Relaxed structures from a DFT study of an N dangling bond (backed by three Ga) near the interface of SiO2 on the polar faces of Al0.25Ga0.75N

They can include metastable forms and reference structures, such as a clean host or a free molecule. Learned potentials proposed many of the starting structures, and made any amorphous part.

A reaction's end (Al20Ga59H6N75O73Si33), relaxed in r2SCAN:
266
Lattice="11.4786 0 0 -0.4415 11.4701 0 0.8757 -0.6175 24.9292" pbc="T T T"
N 2.285 8.839 0.443
N 8.487 7.194 0.484
N 4.605 11.054 0.599
N 9.399 4.15 0.676
N 3.286 5.722 0.735
N 0.149 6.445 0.704
N 5.413 7.923 0.697
N 6.239 4.884 0.757
N 10.735 9.579 0.835
N 7.759 10.359 0.786
N 1.874 0.421 0.864
N 10.373 1.143 0.927
N 7.218 1.907 0.887
N 1.034 3.397 0.856
N 4.135 2.699 0.956
Ga 10.286 7.716 1.233
Ga 4.083 9.285 1.24
Ga 3.735 0.862 1.329
Ga 11.14 4.693 1.342
Ga 8.025 5.398 1.251
Ga 1.908 7.026 1.274
Ga 7.207 8.529 1.305
Al 1.04 10.072 1.287
Ga 6.787 0.17 1.361
Ga 8.943 2.378 1.399
Ga 2.789 3.973 1.441
Al 5.02 6.156 1.388
Al 9.469 10.875 1.439
Al 0.587 1.664 1.472
Ga 5.952 3.125 1.5
N 8.034 5.454 3.242
N 10.272 7.729 3.21
N 7.158 8.493 3.248
N 4.097 9.226 3.227
N 1.095 9.989 3.2
N 6.764 0.07 3.319
N 3.723 0.856 3.293
N 0.627 1.646 3.33
N 11.168 4.697 3.287
N 5.003 6.224 3.286
N 1.967 7.018 3.26
N 9.432 10.8 3.304
N 8.992 2.413 3.371
N 5.894 3.219 3.435
N 2.802 4.002 3.371
Ga 1.947 0.333 3.887
Ga 10.32 1.133 3.939
Ga 7.209 1.88 3.94
Ga 9.391 4.212 3.93
Al 6.316 4.977 3.925
Al 3.26 5.753 3.914
Ga 0.159 6.486 3.877
Ga 8.512 7.225 3.89
Al 5.422 7.991 3.868
Al 2.373 8.763 3.888
Ga 10.773 9.508 3.864
Ga 7.653 10.277 3.928
Ga 4.57 11.022 3.929
Ga 4.123 2.662 3.956
Ga 1.026 3.442 3.953
N 1.937 0.344 5.83
N 6.326 4.983 5.824
N 3.231 5.763 5.817
N 8.523 7.254 5.846
N 5.415 8.034 5.781
N 2.402 8.744 5.814
N 10.774 9.518 5.812
N 10.321 1.113 5.874
N 7.191 1.842 5.896
N 4.109 2.653 5.897
N 0.992 3.45 5.885
N 9.442 4.224 5.88
N 0.185 6.457 5.853
N 7.625 10.312 5.883
N 4.594 11.011 5.895
Al 1.925 6.988 6.426
Al 6.765 0.096 6.482
Ga 3.698 0.846 6.486
Ga 0.616 1.628 6.478
Ga 8.977 2.402 6.452
Ga 5.901 3.189 6.483
Ga 2.78 3.965 6.461
Al 11.181 4.703 6.46
Ga 8.08 5.47 6.52
Ga 5.011 6.253 6.506
Ga 10.302 7.748 6.46
Ga 7.176 8.51 6.502
Al 4.14 9.259 6.457
Ga 1.055 10.036 6.46
Ga 9.432 10.785 6.456
N 11.186 4.674 8.345
N 1.93 6.966 8.329
N 6.763 0.111 8.382
N 3.674 0.89 8.442
N 0.653 1.582 8.423
N 8.979 2.389 8.377
N 5.868 3.232 8.444
N 2.813 3.924 8.398
N 10.28 7.776 8.41
N 4.18 9.234 8.373
N 1.069 10.098 8.427
N 9.442 10.771 8.393
N 8.039 5.45 8.475
N 5.062 6.251 8.504
N 7.136 8.484 8.468
Al 4.121 2.681 8.944
Ga 0.12 6.469 8.948
Ga 2.382 8.764 8.924
Ga 10.311 1.109 8.976
Ga 7.211 1.914 9.024
Ga 1.035 3.397 9.041
Ga 9.419 4.169 9.021
Ga 3.276 5.69 9.037
Ga 7.66 10.287 9.005
Ga 4.564 11.047 9.03
Al 1.959 0.374 9.053
Al 6.324 4.954 9.135
Ga 8.518 7.244 9.11
Ga 10.78 9.541 9.079
Al 5.425 8.011 9.156
N 4.09 2.731 10.783
N 10.305 1.123 10.883
N 9.438 4.106 10.935
N 0.157 6.493 10.874
N 2.365 8.691 10.862
N 7.697 10.293 10.925
N 1.994 0.393 11.004
N 7.259 1.917 10.979
N 0.998 3.313 10.987
N 3.207 5.725 11.026
N 4.537 11.026 11.021
N 6.321 4.934 11.098
N 8.542 7.246 11.052
N 10.831 9.581 11.081
Al 1.879 6.957 11.195
N 5.347 8.081 11.151
Ga 6.797 0.116 11.526
Ga 3.808 1.004 11.509
Ga 11.203 4.675 11.523
Ga 9.437 10.835 11.535
Al 0.555 1.545 11.566
Al 9.024 2.372 11.562
Ga 5.825 3.084 11.581
Ga 1.181 10.055 11.575
Ga 2.753 3.894 11.66
Ga 8.166 5.409 11.666
Ga 10.335 7.743 11.75
Ga 7.223 8.542 11.69
Al 3.949 9.339 11.664
Ga 4.981 6.216 11.801
O 5.078 1.972 13.036
O 2.692 9.755 13.115
O 11.721 0.963 13.186
H 2.803 3.782 13.179
O 6.951 -0.067 13.298
O 9.311 2.133 13.256
O 11.398 5.132 13.266
H 10.544 7.857 13.263
O 8.7 5.256 13.383
O 7.537 8.912 13.46
O 5.001 6.023 13.629
O 9.098 11.036 13.741
Si 10.302 1.083 13.962
Si 7.515 10.408 14.041
Si 10.092 5.232 14.191
Si 5.213 2.263 14.646
O 3.282 7.688 14.604
Si 3.02 9.272 14.68
O 6.392 3.403 14.772
O 4.414 10.026 14.923
Si 4.15 6.352 14.957
O 3.74 2.709 15.149
O 10.159 3.998 15.23
O 3.005 5.227 15.246
O 10.109 6.546 15.178
O 10.629 1.454 15.501
O 5.615 1.007 15.57
O 6.944 10.476 15.567
O 1.159 3.232 15.685
Si 2.695 3.743 15.82
O 1.9 9.531 15.82
O 7.763 5.581 15.897
Si 5.395 10.908 15.858
Si 11.073 2.949 16.015
Si 7.129 4.067 16.066
O 5.053 6.589 16.326
Si 8.958 6.662 16.289
O 8.645 8.261 16.52
O 8.137 2.999 16.746
O 10.933 9.65 16.659
O 5.928 4.272 17.142
Si 0.984 9.38 17.165
O 2.98 3.778 17.39
Si 9.48 9.385 17.354
O 4.923 10.549 17.355
O 10.629 3.055 17.583
O 8.622 10.738 17.642
Si 5.596 5.771 17.656
O 9.476 6.177 17.748
O 1.087 7.923 17.918
Si 9.073 2.963 18.082
O 1.468 10.52 18.234
O 6.925 6.284 18.487
Si 3.143 4.609 18.742
O 4.391 5.647 18.717
O 8.884 1.585 18.888
Si 8.433 5.78 18.925
O 9.876 8.897 18.853
Si 4.945 10.998 18.905
Si 8.483 0.033 18.971
O 1.837 5.533 18.979
O 4.496 0.878 19.092
O 8.581 4.166 19.069
O 6.911 -0.081 19.198
Si 1.389 7.056 19.282
Si 1.704 -0.376 19.751
O 3.422 3.431 19.802
O 4.457 9.715 19.792
O 2.104 1.18 19.931
Si 3.59 1.847 20.047
O 2.6 7.811 20.042
Si 9.973 9.832 20.183
O 11.206 10.863 20.16
O 8.904 6.5 20.29
O 11.579 6.865 20.266
O 8.678 10.781 20.284
Si 3.277 9.108 20.73
O 2.164 10.28 20.819
Si 10.196 7.115 21.056
O 10.082 8.712 21.322
O 4.331 1.859 21.478
O 5.762 -0.315 22.081
O 3.655 8.668 22.264
Si 5.253 1.134 22.557
O 10.114 6.453 22.566
O 6.52 1.869 23.245
O 1.544 7.313 23.236
O 6.198 8.641 23.207
H 8.306 0.343 23.299
O 10.189 1.906 23.334
O 5.342 4.09 23.32
O 11.48 4.26 23.28
O 2.759 4.706 23.346
O 8.771 4.092 23.371
O 7.416 6.268 23.394
O 7.715 10.853 23.399
O 1.575 0.901 23.481
O 4.716 6.567 23.515
O 8.762 8.345 23.522
O 10.303 10.435 23.539
Si 2.679 8.384 23.557
Ga 5.829 10.329 23.589
O 4.154 0.642 23.729
Ga 1.187 5.563 23.682
Si 8.967 6.747 23.675
O 1.994 9.875 23.665
Si 10.198 3.451 23.793
Ga 7.039 3.618 23.768
Ga 11.317 0.645 23.903
Si 4.214 5.047 23.867
Si 6.16 7.216 23.855
Si 2.725 -0.046 24.036
Si 8.904 9.846 23.983
H 11.578 9.04 24.742
H 1.944 2.771 24.761
H 5.076 2.127 24.872

A reaction's end (Al20Ga59H6N75O73Si33), relaxed in r2SCAN:
266
Lattice="11.4786 0 0 -0.4415 11.4701 0 0.8757 -0.6175 24.9292" pbc="T T T"
N 2.304 8.828 0.433
N 8.51 7.194 0.501
N 4.611 11.052 0.586
N 9.416 4.161 0.678
N 0.17 6.444 0.718
N 5.418 7.928 0.694
N 6.269 4.941 0.798
N 3.301 5.708 0.763
N 10.758 9.58 0.833
N 7.766 10.351 0.81
N 1.893 0.426 0.856
N 10.371 1.139 0.921
N 7.214 1.94 0.889
N 1.045 3.394 0.862
N 4.15 2.706 0.956
Ga 10.309 7.725 1.24
Ga 4.094 9.3 1.237
Ga 6.803 0.182 1.32
Ga 3.759 0.86 1.326
Ga 8.071 5.417 1.296
Ga 1.924 7.029 1.286
Ga 7.221 8.545 1.311
Al 1.059 10.073 1.281
Ga 8.949 2.379 1.387
Ga 11.157 4.692 1.354
Al 5.022 6.186 1.427
Al 9.471 10.868 1.426
Al 0.586 1.658 1.461
Ga 5.959 3.153 1.496
Ga 2.794 3.961 1.47
N 10.285 7.733 3.215
N 4.108 9.23 3.228
N 1.11 9.992 3.196
N 6.773 0.082 3.304
N 3.734 0.864 3.29
N 0.635 1.648 3.323
N 11.18 4.7 3.296
N 8.051 5.46 3.266
N 5.01 6.235 3.309
N 1.979 7.022 3.268
N 7.166 8.493 3.257
N 9.445 10.801 3.301
N 9.001 2.419 3.365
N 5.899 3.236 3.434
N 2.81 4.004 3.39
Ga 1.957 0.338 3.882
Ga 10.327 1.133 3.931
Ga 7.216 1.887 3.928
Ga 9.405 4.21 3.941
Al 6.327 4.986 3.94
Al 3.266 5.757 3.93
Ga 0.169 6.49 3.885
Ga 8.525 7.237 3.902
Al 5.432 8.003 3.882
Al 2.386 8.77 3.892
Ga 10.785 9.516 3.863
Ga 7.66 10.29 3.917
Ga 4.586 11.03 3.922
Ga 4.136 2.665 3.962
Ga 1.032 3.438 3.961
N 1.945 0.348 5.827
N 6.335 4.989 5.835
N 3.238 5.767 5.828
N 5.423 8.04 5.79
N 2.41 8.748 5.818
N 10.784 9.523 5.812
N 10.329 1.117 5.87
N 7.198 1.848 5.891
N 4.119 2.657 5.901
N 0.999 3.452 5.891
N 9.451 4.227 5.888
N 0.193 6.461 5.859
N 8.532 7.26 5.855
N 7.632 10.318 5.879
N 4.602 11.017 5.891
Al 1.933 6.993 6.433
Al 6.773 0.102 6.478
Ga 3.706 0.848 6.486
Ga 0.622 1.629 6.48
Ga 8.983 2.403 6.451
Ga 5.91 3.193 6.486
Ga 2.787 3.966 6.466
Al 11.19 4.706 6.465
Ga 8.09 5.475 6.526
Ga 5.019 6.259 6.514
Ga 10.313 7.755 6.465
Ga 7.185 8.519 6.504
Al 4.148 9.267 6.46
Ga 1.063 10.042 6.461
Ga 9.439 10.789 6.452
N 1.936 6.97 8.334
N 6.768 0.116 8.38
N 3.679 0.893 8.443
N 0.659 1.585 8.425
N 8.985 2.392 8.377
N 5.874 3.235 8.447
N 2.818 3.928 8.402
N 11.193 4.677 8.35
N 10.287 7.78 8.414
N 4.186 9.239 8.374
N 1.075 10.103 8.428
N 9.448 10.774 8.392
N 8.045 5.453 8.48
N 5.068 6.255 8.509
N 7.142 8.489 8.471
Al 4.126 2.684 8.944
Ga 2.388 8.769 8.924
Ga 10.317 1.111 8.977
Ga 7.216 1.917 9.024
Ga 1.04 3.399 9.045
Ga 9.424 4.171 9.024
Ga 3.281 5.693 9.039
Ga 0.125 6.472 8.953
Ga 7.666 10.292 9.003
Ga 4.57 11.052 9.03
Al 1.965 0.377 9.056
Al 6.329 4.957 9.137
Ga 8.525 7.249 9.111
Ga 10.787 9.545 9.081
Al 5.43 8.016 9.157
N 4.093 2.734 10.783
N 10.309 1.126 10.884
N 9.441 4.108 10.937
N 0.161 6.495 10.879
N 2.369 8.694 10.861
N 7.701 10.296 10.923
N 1.998 0.396 11.008
N 7.262 1.92 10.979
N 1.001 3.316 10.992
N 3.21 5.728 11.028
N 4.54 11.029 11.022
N 6.323 4.937 11.102
N 8.546 7.248 11.053
N 10.836 9.583 11.083
Al 1.883 6.961 11.194
N 5.351 8.084 11.152
Ga 6.8 0.118 11.524
Ga 3.812 1.008 11.514
Ga 11.205 4.678 11.527
Ga 9.441 10.837 11.533
Al 0.558 1.547 11.569
Al 9.027 2.374 11.562
Ga 5.827 3.086 11.579
Ga 1.186 10.058 11.583
Ga 2.757 3.897 11.659
Ga 8.168 5.412 11.665
Ga 7.227 8.544 11.686
Al 3.952 9.342 11.66
Ga 4.982 6.219 11.804
Ga 10.339 7.747 11.752
O 5.07 1.964 13.032
O 2.669 9.755 13.113
O 11.721 0.966 13.189
H 2.807 3.785 13.178
O 6.951 -0.066 13.296
O 9.309 2.132 13.256
O 11.388 5.134 13.272
H 10.546 7.86 13.267
O 8.69 5.256 13.386
O 7.54 8.911 13.456
O 4.991 6.037 13.633
O 9.098 11.035 13.741
Si 10.299 1.082 13.962
Si 7.516 10.406 14.036
Si 10.08 5.233 14.194
Si 5.199 2.256 14.642
O 3.257 7.687 14.613
Si 2.999 9.273 14.678
O 6.373 3.402 14.77
O 4.4 10.024 14.901
Si 4.133 6.354 14.959
O 3.724 2.699 15.143
O 10.144 3.998 15.232
O 2.994 5.221 15.24
O 10.093 6.545 15.184
O 10.619 1.452 15.503
O 5.604 1 15.567
O 6.934 10.468 15.557
O 1.144 3.231 15.68
Si 2.681 3.737 15.81
O 1.883 9.541 15.82
Si 5.385 10.898 15.84
O 7.742 5.582 15.897
Si 11.058 2.948 16.015
Si 7.11 4.067 16.063
O 5.03 6.588 16.333
Si 8.938 6.66 16.291
O 8.622 8.258 16.522
O 10.906 9.652 16.647
O 8.121 3 16.74
O 5.908 4.268 17.14
Si 0.954 9.374 17.156
O 4.914 10.521 17.332
O 2.966 3.768 17.381
Si 9.457 9.386 17.351
O 10.612 3.054 17.583
O 8.591 10.735 17.633
Si 5.571 5.765 17.659
O 9.452 6.175 17.752
O 1.049 7.907 17.889
Si 9.054 2.96 18.077
O 1.431 10.5 18.244
O 6.899 6.276 18.494
Si 3.113 4.601 18.733
O 4.365 5.633 18.72
O 8.859 1.583 18.878
Si 8.41 5.773 18.927
O 9.86 8.905 18.851
Si 4.92 10.983 18.876
Si 8.453 0.032 18.962
O 4.454 0.858 19.037
O 1.802 5.52 18.964
O 8.558 4.159 19.066
O 6.877 -0.071 19.187
Si 1.356 7.048 19.258
Si 1.679 -0.401 19.765
O 3.384 3.416 19.792
O 4.436 9.706 19.773
O 2.088 1.155 19.945
Si 3.57 1.83 20.006
O 2.582 7.801 19.992
Si 9.939 9.833 20.189
O 11.185 10.85 20.189
O 8.883 6.483 20.298
O 11.554 6.88 20.257
O 8.646 10.782 20.271
Si 3.263 9.078 20.709
O 2.152 10.254 20.82
Si 10.172 7.116 21.055
O 10.025 8.708 21.325
O 4.38 1.844 21.41
O 5.714 -0.396 22.102
O 3.638 8.595 22.225
Si 5.205 1.051 22.502
O 10.109 6.465 22.57
H 7.354 1.245 23.148
O 6.581 1.847 23.098
O 6.122 8.552 23.129
O 1.549 7.307 23.248
O 10.25 1.928 23.322
O 8.828 4.095 23.335
O 11.504 4.289 23.276
O 5.335 3.935 23.415
O 2.772 4.65 23.373
O 7.424 6.183 23.438
O 1.551 0.873 23.485
O 4.765 6.449 23.496
Si 2.693 8.378 23.546
O 7.694 10.866 23.468
O 8.688 8.321 23.563
O 2.055 9.884 23.646
Ga 5.965 10.266 23.571
O 10.298 10.364 23.573
O 4.131 0.728 23.711
Ga 1.219 5.561 23.701
Si 8.986 6.752 23.7
Si 10.247 3.453 23.796
Ga 7.101 3.949 23.813
Ga 11.28 0.592 23.884
Si 4.222 4.973 23.909
Si 6.16 7.18 23.861
Si 2.73 -0.034 24.034
Si 8.83 9.87 23.968
H 11.573 9.045 24.741
H 1.957 2.777 24.767
H 5.052 2.168 24.874

A reaction's end (Al20Ga59H6N75O73Si33), relaxed in r2SCAN:
266
Lattice="11.4786 0 0 -0.4415 11.4701 0 0.8757 -0.6175 24.9292" pbc="T T T"
N 2.295 8.834 0.447
N 8.492 7.17 0.49
N 4.622 11.057 0.586
N 9.401 4.15 0.686
N 6.238 4.888 0.748
N 3.292 5.711 0.724
N 0.157 6.441 0.707
N 5.419 7.926 0.688
N 10.752 9.559 0.845
N 7.784 10.319 0.842
N 1.877 0.41 0.865
N 10.372 1.127 0.929
N 7.223 1.898 0.868
N 1.032 3.389 0.85
N 4.131 2.691 0.953
Ga 10.29 7.708 1.234
Ga 4.092 9.294 1.217
Ga 3.743 0.843 1.309
Ga 11.152 4.694 1.342
Ga 8.029 5.4 1.256
Ga 1.918 7.027 1.27
Ga 7.218 8.51 1.307
Al 1.05 10.061 1.283
Ga 6.791 0.078 1.35
Ga 9.012 2.386 1.408
Ga 2.784 3.969 1.431
Al 5.018 6.168 1.379
Al 9.483 10.85 1.439
Al 0.592 1.651 1.459
Ga 5.908 3.164 1.501
N 8.035 5.448 3.244
N 10.274 7.72 3.214
N 4.106 9.225 3.221
N 1.102 9.982 3.201
N 6.775 0.086 3.302
N 3.726 0.853 3.284
N 0.627 1.643 3.322
N 11.17 4.688 3.287
N 5.007 6.217 3.28
N 1.972 7.012 3.258
N 7.16 8.483 3.257
N 9.445 10.793 3.312
N 8.975 2.403 3.351
N 5.91 3.204 3.414
N 2.808 3.996 3.363
Ga 1.95 0.327 3.879
Ga 10.325 1.122 3.933
Ga 4.122 2.652 3.947
Ga 1.031 3.434 3.95
Ga 9.392 4.209 3.927
Al 6.32 4.975 3.923
Al 3.262 5.748 3.91
Ga 0.164 6.481 3.876
Ga 8.515 7.221 3.894
Al 5.424 7.987 3.867
Al 2.382 8.76 3.883
Ga 10.783 9.5 3.865
Ga 7.662 10.272 3.918
Ga 4.574 11.02 3.918
Ga 7.21 1.871 3.969
N 1.94 0.341 5.825
N 6.327 4.974 5.819
N 3.234 5.758 5.813
N 8.525 7.247 5.849
N 5.416 8.028 5.78
N 2.406 8.74 5.811
N 10.777 9.513 5.814
N 10.321 1.113 5.867
N 7.193 1.839 5.905
N 4.116 2.65 5.887
N 0.996 3.445 5.881
N 9.444 4.215 5.875
N 0.188 6.452 5.852
N 7.625 10.31 5.876
N 4.601 11.009 5.886
Al 1.929 6.984 6.424
Al 6.767 0.088 6.486
Ga 3.701 0.841 6.481
Ga 0.619 1.623 6.475
Ga 8.983 2.399 6.459
Ga 5.9 3.188 6.49
Ga 2.783 3.96 6.458
Al 11.185 4.698 6.456
Ga 8.082 5.465 6.519
Ga 5.012 6.248 6.505
Ga 10.306 7.744 6.461
Ga 7.178 8.507 6.499
Al 4.143 9.256 6.454
Ga 1.059 10.032 6.458
Ga 9.434 10.781 6.451
N 11.187 4.67 8.341
N 1.933 6.963 8.326
N 6.764 0.108 8.384
N 3.676 0.887 8.437
N 0.654 1.578 8.42
N 8.981 2.386 8.379
N 5.869 3.228 8.446
N 2.814 3.92 8.394
N 10.281 7.773 8.41
N 4.182 9.233 8.37
N 1.071 10.096 8.425
N 9.443 10.768 8.389
N 8.039 5.446 8.473
N 5.064 6.248 8.502
N 7.137 8.482 8.466
Al 4.12 2.677 8.945
Ga 0.122 6.465 8.947
Ga 2.384 8.761 8.923
Ga 10.313 1.104 8.978
Ga 7.212 1.91 9.027
Ga 1.035 3.393 9.04
Ga 9.421 4.167 9.023
Ga 3.277 5.686 9.036
Ga 7.663 10.283 9.006
Ga 4.564 11.044 9.031
Al 1.961 0.371 9.052
Al 6.324 4.952 9.137
Ga 8.519 7.242 9.108
Ga 10.783 9.539 9.079
Al 5.426 8.01 9.155
N 4.09 2.729 10.782
N 10.305 1.121 10.883
N 9.438 4.104 10.935
N 0.158 6.491 10.871
N 2.365 8.688 10.861
N 7.698 10.291 10.925
N 1.996 0.391 11.004
N 7.259 1.916 10.979
N 0.997 3.31 10.986
N 3.207 5.723 11.024
N 4.537 11.024 11.022
N 6.32 4.933 11.1
N 8.541 7.245 11.05
N 5.347 8.08 11.149
N 10.833 9.58 11.081
Al 1.879 6.955 11.195
Ga 6.798 0.114 11.527
Ga 3.808 1.003 11.513
Ga 11.203 4.673 11.524
Ga 9.438 10.833 11.54
Al 0.555 1.541 11.566
Al 9.025 2.37 11.562
Ga 5.824 3.083 11.582
Ga 1.183 10.054 11.582
Ga 2.753 3.892 11.659
Ga 8.166 5.409 11.665
Ga 10.335 7.742 11.748
Ga 7.223 8.541 11.692
Al 3.948 9.337 11.663
Ga 4.979 6.216 11.803
O 5.073 1.974 13.035
O 2.675 9.757 13.113
O 11.718 0.954 13.185
H 2.802 3.783 13.178
O 6.95 -0.063 13.298
O 9.312 2.131 13.255
O 11.397 5.136 13.265
H 10.541 7.856 13.261
O 8.701 5.258 13.381
O 7.529 8.913 13.461
O 4.991 6.032 13.63
O 9.093 11.034 13.747
Si 10.3 1.08 13.965
Si 7.507 10.408 14.047
Si 10.091 5.236 14.191
Si 5.209 2.271 14.646
O 3.274 7.698 14.608
Si 3.008 9.281 14.683
O 6.388 3.412 14.765
O 4.402 10.043 14.91
Si 4.141 6.36 14.961
O 3.737 2.718 15.148
O 10.156 3.999 15.225
O 2.998 5.233 15.248
O 10.106 6.55 15.177
O 10.63 1.456 15.501
O 5.616 1.017 15.568
O 6.927 10.475 15.569
O 1.157 3.236 15.683
Si 2.691 3.748 15.823
O 1.897 9.547 15.827
O 7.758 5.59 15.891
Si 5.38 10.916 15.859
Si 11.07 2.952 16.014
Si 7.125 4.075 16.061
O 5.043 6.596 16.329
Si 8.954 6.668 16.288
O 8.643 8.266 16.519
O 10.927 9.658 16.649
O 8.134 3.008 16.741
O 5.92 4.277 17.134
Si 0.974 9.393 17.169
O 4.886 10.564 17.35
O 2.975 3.78 17.393
Si 9.478 9.393 17.352
O 10.624 3.063 17.581
O 8.619 10.746 17.631
Si 5.585 5.773 17.657
O 9.469 6.179 17.746
O 1.075 7.932 17.912
Si 9.067 2.968 18.078
O 1.443 10.534 18.245
O 6.916 6.286 18.485
Si 3.13 4.611 18.748
O 4.383 5.644 18.72
Si 5.372 -0.457 18.903
O 8.883 1.59 18.88
Si 8.425 5.783 18.923
O 9.881 8.909 18.851
Si 8.475 0.039 18.961
O 1.824 5.538 18.974
O 4.486 0.892 19.108
O 8.572 4.169 19.066
O 6.9 -0.068 19.165
Si 1.38 7.064 19.277
Si 1.689 -0.371 19.769
O 3.399 3.437 19.814
O 4.45 9.729 19.79
O 2.102 1.181 19.968
O 2.602 7.814 20.02
Si 3.587 1.856 20.076
Si 9.957 9.839 20.189
O 11.192 10.871 20.185
O 8.898 6.5 20.287
O 11.572 6.884 20.269
O 8.658 10.78 20.271
Si 3.271 9.108 20.722
O 2.15 10.271 20.821
Si 10.184 7.123 21.057
O 10.049 8.716 21.327
O 4.347 1.889 21.498
O 5.79 -0.265 22.081
O 3.648 8.659 22.244
Si 5.253 1.152 22.59
O 10.104 6.451 22.563
O 5.348 4.17 23.239
O 1.557 7.308 23.238
O 6.154 8.63 23.157
O 11.482 4.272 23.284
O 2.754 4.696 23.345
O 6.454 1.926 23.367
O 10.201 1.909 23.381
O 8.782 4.097 23.381
O 7.401 6.247 23.398
O 1.552 0.876 23.494
O 4.684 6.598 23.538
Ga 6.021 10.368 23.523
O 8.207 -0.569 23.564
O 8.739 8.323 23.57
Si 2.699 8.377 23.55
O 10.343 10.344 23.614
O 4.134 0.649 23.733
Ga 7.021 3.708 23.729
Ga 1.191 5.569 23.681
Si 8.958 6.736 23.678
O 2.004 9.86 23.671
Si 10.211 3.454 23.797
Si 6.152 7.229 23.839
Ga 11.285 0.587 23.878
Si 4.205 5.066 23.851
Si 2.72 -0.058 24.033
Si 8.87 9.851 23.998
H 8.062 1.253 24.771
H 1.938 2.761 24.754
H 11.573 9.036 24.753
H 5.096 2.119 24.869
